First-principles data

[HSE06] Ag2TiSc in Pmma, No. 51: electronic density of states near the Fermi level (within about 0.2 eV) = 0.512 states/eV per atom, spin polarisation in the vicinity of the Fermi level = -4.20 %, maximum atom-resolved spin moment = 1.317 μB
[WC] Cd2AgSc in Fm-3m, No. 225, (111) in-plane biaxial strain of +1.6%: electronic density of states near the Fermi level (within about 0.2 eV) = 0.470 states/eV per atom, mean carrier speed at the Fermi energy = 5.572 10⁵ m/s
[r2SCAN+SOC] AgPdScY in Amm2, No. 38: electronic density of states near the Fermi level (within about 0.2 eV) = 0.642 states/eV per atom, mean carrier speed at the Fermi energy = 3.963 10⁵ m/s
[r²SCAN] RhNb3 in Fm-3m, No. 225: electronic density of states near the Fermi level (within about 0.2 eV) = 0.604 states/eV per atom, mean carrier speed at the Fermi energy = 3.773 10⁵ m/s
[vdW-DF2] PdPtTi in P4/nmm, No. 129: electronic density of states near the Fermi level (within about 0.2 eV) = 0.625 states/eV per atom
[vdW-DF3-opt1] RuNbTaN3 in Amm2, No. 38: electronic density of states near the Fermi level (within about 0.2 eV) = 0.356 states/eV per atom
[rMS-RPBEl] NiLiMg2 in P4/mmm, No. 123: electronic density of states near the Fermi level (within about 0.2 eV) = 0.595 states/eV per atom
[r²SCAN] B2 CuPd, under an applied pressure of 4 GPa: electronic density of states near the Fermi level (within about 0.2 eV) = 0.807 states/eV per atom, mean carrier speed at the Fermi energy = 3.503 10⁵ m/s
[PBEsol] AuNb2 in P4/nmm, No. 129: electronic density of states near the Fermi level (within about 0.2 eV) = 0.835 states/eV per atom, isotropically averaged Drude plasma energy = 4.680 eV, ħω_p,ab = 4.642 eV, ħω_p,c = 4.755 eV, directionally averaged resistivity–mean free path product = 10.27 10⁻¹⁶ Ω m², (ρλ)_ab = 9.922 10⁻¹⁶ Ω m²
[PBEsol] KZn4Sb3 in P4/mmm: electronic density of states near the Fermi level (within about 0.2 eV) = 0.120 states/eV per atom, isotropic shear modulus μ (Hill approximation) = 6.32 GPa, VRH Young's modulus = 17.65 GPa, elastic constant C11 = 49.32 GPa, elastic constant C12 = 24.34 GPa, elastic constant C13 = 19.16 GPa
[PBEsol+SOC] Cd2SrO3 in Cmmm, No. 65: electronic density of states near the Fermi level (within about 0.2 eV) = 0.146 states/eV per atom
[optPBE-vdW] AlGa3P2Sb2 in P3m1, No. 156, -2% strain applied along the [11-20] axis: electronic density of states near the Fermi level (within about 0.2 eV) = 0.054 states/eV per atom, E_strained − E_unstrained = 2.849 meV atom⁻¹, longitudinal stress in uniaxial tension (+) or compression (−) = -1.762 GPa
[PBEsol+D3(BJ)] Al6AgCa in P4/mmm, No. 123: electronic density of states near the Fermi level (within about 0.2 eV) = 0.225 states/eV per atom
[PBEsol+SOC] ordered Hf2Se0.5S0.5 in P-6m2, No. 187: electronic density of states near the Fermi level (within about 0.2 eV) = 0.465 states/eV per atom
[r2SCAN+rVV10] NiCsH in Cmcm, No. 63, fixed FrNiH cell: electronic density of states near the Fermi level (within about 0.2 eV) = 0.352 states/eV per atom
[PBEsol+SOC] Cu2PdNi5 in I4/mmm, No. 139: electronic density of states near the Fermi level (within about 0.2 eV) = 1.151 states/eV per atom, maximum atom-resolved spin moment = 0.572 μB, largest magnitude of the atomic orbital moment μL = 0.060 μB
[BEEF-vdW] YAg5 in P4/mmm, No. 123, fixed Mg5Y cell: electronic density of states near the Fermi level (within about 0.2 eV) = 0.546 states/eV per atom
[r²SCAN] NiIrW6 in Pm-3, No. 200, fixed Nb6IrNi cell: electronic density of states near the Fermi level (within about 0.2 eV) = 1.218 states/eV per atom
[SCAN] Au4BP in P4/mmm: electronic density of states near the Fermi level (within about 0.2 eV) = 0.419 states/eV per atom
[r²SCAN] Al3Ga2CuY3 in P-62m, No. 189: electronic density of states near the Fermi level (within about 0.2 eV) = 0.386 states/eV per atom
[HSE06] SrTa2Si2C in P4/mmm, on the lattice of SrMo2Si2C: electronic density of states near the Fermi level (within about 0.2 eV) = 0.272 states/eV per atom
[r²SCAN] Zn3Ag in P-6m2 (remark: doubtful): electronic density of states near the Fermi level (within about 0.2 eV) = 0.201 states/eV per atom, mean carrier speed at the Fermi energy = 12.23 10⁵ m/s
[BEEF-vdW] NbZr2 in I4/mmm, No. 139, fixed Ta2Nb cell: electronic density of states near the Fermi level (within about 0.2 eV) = 1.552 states/eV per atom, mean carrier speed at the Fermi energy = 3.891 10⁵ m/s, isotropically averaged Drude plasma energy = 6.770 eV, ħω_p,ab = 7.214 eV, ħω_p,c = 5.781 eV, directionally averaged resistivity–mean free path product = 5.130 10⁻¹⁶ Ω m²
[r2SCAN+rVV10] Ni8Pd in I4/mmm, No. 139: electronic density of states near the Fermi level (within about 0.2 eV) = 1.230 states/eV per atom, spin polarisation in the vicinity of the Fermi level = -77.27 %, maximum atom-resolved spin moment = 0.832 μB
[r2SCAN+SOC] Cu2AgAsTe4 in I-42m, No. 121: electronic density of states near the Fermi level (within about 0.2 eV) = 0.208 states/eV per atom
[HSE06] Sn2NbS2Se4 in P3m1, No. 156: electronic density of states near the Fermi level (within about 0.2 eV) = 0.264 states/eV per atom
[mBEEF] W2Pd2TiHf in Imm2, No. 44, +0.75% strain applied along the [010] axis: electronic density of states near the Fermi level (within about 0.2 eV) = 0.972 states/eV per atom, E_strained − E_unstrained = 0.922 meV atom⁻¹, longitudinal stress in uniaxial tension (+) or compression (−) = 2.010 GPa
[rSCAN] MgNiZn in Imma, on the lattice of MgIrZn: electronic density of states near the Fermi level (within about 0.2 eV) = 0.421 states/eV per atom
[PBEsol+U+SOC] ZrPdF6 in R-3, No. 148: electronic density of states near the Fermi level (within about 0.2 eV) = 0.886 states/eV per atom
[LDA] Al7Sb in P-6m2: electronic density of states near the Fermi level (within about 0.2 eV) = 0.491 states/eV per atom
[r2SCAN+SOC] Mo4Al in I4/m, No. 87: electronic density of states near the Fermi level (within about 0.2 eV) = 0.534 states/eV per atom
[AM05] PtCu2Nb in P4/mmm, No. 123: electronic density of states near the Fermi level (within about 0.2 eV) = 1.222 states/eV per atom, mean carrier speed at the Fermi energy = 3.047 10⁵ m/s